Crystal & Space group & Case & Method & Remark & Result \\
\hline
amorphous In-Ga-Zn oxide (In:Ga:Zn = 1:2:1) & - & In atom (with a share of the trapped electrons; neighbours O at 2.07, 2.15, 2.41 and 2.58 Å; nearest metal Ga at 2.64 Å; 1.35 Å from the defect) at an O vacancy (charge 0; the missing O was bonded to 3 In and 1 Ga; nearest metals In at 1.3 Å, Ga at 2.0 Å, In at 2.4 Å, In at 2.5 Å and Zn at 3.1 Å) & LAK on r²SCAN geometries & such values missed their lab check, which had only other elements; a learned potential made the glass & C_Q(¹¹⁵In) -369 MHz; EFG asymmetry parameter η 0.73 \\
4H-SiC & - & Si vacancy next to Cl at the C position (V$_{Si}$–Cl$_{C}$), 4H polytype, charge +1, spin 1, on the hexagonal site of Si and the quasi-cubic site of C, about Cs symmetry, nucleus: Cl with 3 Si at 2.26 to 2.29 Å, part of the defect, 3.05 Å from the atom with the most spin & r²SCAN on HSE06 geometries & the isotropic part lacks core polarization; in a test radical the isotropic part was over 25% off the all-electron value & ³⁵Cl isotropic hyperfine coupling constant -6.69 MHz; anisotropic ³⁵Cl hyperfine parameter b (A∥ = a + 2b) -0.19 MHz \\
a-Si$_3$N$_4$ surface bearing 4.3 NH$_2$ groups and 4.3 NH groups per nm² & - & reaction N-H* + MoO2Cl2 → N-MoO2Cl* + HCl at a full inhibitor layer of butyltrihydroxysilane (bound by Si(nBu)(OH)3 + NH2* → SiC4H11O3* + NH3; 3.4 per nm²), less one molecule per cell,, slab cell with a surface area of 1.16 nm² & r²SCAN+rVV10 & an unconfirmed saddle; one patch of a glass that a learned potential made; the reference layer relaxed to a lower form; the slab has a lower form & Bader net atomic charge of the reacting H at the saddle point 0.51 e; Bader net atomic charge of the reacting Mo at the saddle point 2.56 e; Bader net atomic charge of the reacting Cl at the saddle point -0.68 e \\
amorphous InGaZnO_x (In/Ga/Zn molar ratio 1/3/2) & - & Ga atom (neighbours O at 1.82, 1.83 and 1.84 Å; nearest metal Ga at 2.67 Å; 1.9 Å from the defect) with the most spin in its sphere at an O vacancy (charge +1; the missing O was bonded to 2 Ga and 1 Zn; nearest metals Ga at 1.9 Å, Ga at 1.9 Å, Zn at 2.8 Å, Ga at 3.2 Å and Ga at 3.3 Å) & LAK on r²SCAN geometries & not checked against measurements; a learned potential made the glass; the isotropic part lacks core polarization; this form is never the stable one in HSE06 & isotropic average Tr(A)/3 of the ⁶⁹Ga hyperfine tensor 1017 MHz; smallest-magnitude ⁶⁹Ga A-tensor principal value 948 MHz; ⁶⁹Ga HFC tensor principal value of intermediate magnitude 951 MHz; largest-magnitude principal component of the gallium-69 hyperfine interaction 1153 MHz \\
ligand-exchange pathway from NbF$_5$ + SiH$_2$I$_2$ to NbF$_4$I + SiH$_2$FI in the gas phase & - & - & r²SCAN-D4//ωB97X-D3(BJ) & not checked against measurements & ΔH‡(298 K) relative to separated reactants on the singlet surface 46.8 kJ mol⁻¹ \\
OH-terminated amorphous Al$_2$O$_3$ (7.2 OH nm⁻²) & - & bis(tert-butylimido)bis(dimethylamido)molybdenum adsorbed on a full inhibitor layer of butylphosphonic acid (bound by BuPO3H2 + OH* → PC4H10O3* + H2O; 5.4 per nm²), less one molecule per cell,, A = 1.11 nm², P = 10 Pa & transition-state theory on ωB97M-V//r²SCAN+rVV10 & not checked against measurements; crowded by its periodic images; one patch of a glass that a learned potential made; the reference layer relaxed to a lower form; the slab has a lower form; with estimated vibrations & log10 of the equilibrium fractional coverage by the intact molecule at 250 °C, ignoring reactions -6.4 \\
IrYSi$_3$ & I4mm, #107 & after r2SCAN structural relaxation & r²SCAN + Boltzmann transport with a constant mean free path & this method missed its lab check; the bands' parts of the mean Hall coefficient nearly cancel, so unequal scattering could change even its sign & ordinary Hall coefficient R$_0$ at 295 K in a weak field parallel to a (negative for electron-like carriers) 0.877 ×10⁻¹⁰ m³/C; ordinary weak-field Hall coefficient at 295 K with the field along the c axis (negative for electron-like carriers) 1.84 ×10⁻¹⁰ m³/C; direction-averaged initial slope dρ_H/dB of the ordinary Hall resistivity at 295 K (negative if electron-like) 1.20 ×10⁻¹⁰ m³/C \\
solid Mo(C16H20)H2 (C16H20 has SMILES CC(C)(c1ccc[cH-]1)C(C)(C)c1ccc[cH-]1) & - & molecular solid, C2/c, 4 f.u. per primitive cell & rev-vdW-DF2 & - & mean Mo-C bond length 2.286 Å; minimum intermolecular C–H distance 2.80 Å; nearest H–H distance between neighbouring molecules 2.26 Å; nearest C–C distance between neighbouring molecules 3.45 Å; minimum intermolecular Mo–C distance 4.30 Å \\
TiSrO$_3$ & Pm$\bar{3}$m, #221 & cubic perovskite-type, shear loading on the (110)[001] system, other σ$_{ij}$ = 0 & RPBE & in r2SCAN the structure is unstable, or nearly so, even before it's strained & shear component of the Cauchy stress at an imposed shear strain of 1.4% 1.48 GPa; shear component of the Cauchy stress at an imposed shear strain of 3.5% 3.71 GPa; shear component of the Cauchy stress at an imposed shear strain of 7% 7.41 GPa; shear component of the Cauchy stress at an imposed shear strain of 10.5% 11.1 GPa; shear component of the Cauchy stress at an imposed shear strain of 14% 14.8 GPa; shear component of the Cauchy stress at an imposed shear strain of 17.5% 18.3 GPa \\
the aqueous cleavage of the Ge-Si bond of Ge(SiH3)(OH)2-SiH3 (a cluster model of SiGe) by HF2⁻ & - & 3 further explicit waters, etchant at 1 mol/L, associative path & ωB97M-V/C-PCM//B3LYP-D4 & this method missed its lab check; ωB97M-V's barriers for Ge and SiGe are far above those from measured etch rates & largest free energy barrier at 25 °C measured from the reactants or any preceding minimum 127.5 kJ mol⁻¹; common logarithm of the transition-state theory (TST) rate per bond per second in 1 molar etchant at 25 °C -9.5 \\
GaSb-I & - & Mo interstitial defect (Mo$_{i}$) & r²SCAN+rVV10 with HSE06 band edges & an unsure finite-size correction; a lower state may be missing & zero-phonon transition energy for electron capture by the q = +1 defect 0.49 eV; structural relaxation energy after a defect of charge +1 captures an electron 0.11 eV; ⟨ħω⟩ (e⁻ capture, initial q = +1) 18 meV; Huang–Rhys factor S (lower bound, electron capture, q = +1) 6.0; configuration-coordinate crossing-point barrier for electron capture by the +1 charge state 0.35 eV; 300 K emission peak width (FWHM) for capture of a CBM electron by the +1 charge state 0.18 eV \\
pair of neutral P and Pb atoms in vacuum & - & energies in the center-of-mass system, classical scattering by the repulsive branch of the lowest state identified & scalar-relativistic ωB97M-V & not checked against measurements & momentum transfer cross-section σ$_{mt}$ at a collision energy of 100 eV 4.35 Å²; momentum transfer cross-section σ$_{mt}$ at a collision energy of 300 eV 2.68 Å²; momentum transfer cross-section σ$_{mt}$ at a collision energy of 1000 eV 1.44 Å²; momentum transfer cross-section σ$_{mt}$ at a collision energy of 3000 eV 0.726 Å² \\